Calculations on Pd9MgZn2 in P-3m1 with hybrid DFT (HSE06) yield a volume of 14.9 Å³ per atom.
With DFT (PBEsol), we obtain for BaSrZn2SiAl in P3m1 a formation energy of -0.28 eV per atom.
Calculations on NaMg3ZnPAs2 in Pmm2 with hybrid DFT (HSE06) yield a calculated smallest direct gap of 1.681 eV.
With DFT (r2SCAN), we obtain for FrTl2NbS4 in I-42m a lattice constant a of 7.784 Å, a lattice constant c of 8.618 Å, a density of 5.425 g/cm³, a mean distance to the nearest neighbour of 2.664 Å, a shortest distance from Tl to its first shell of neighbours of 3.141 Å and a longest distance from Tl to its first shell of neighbours of 3.141 Å.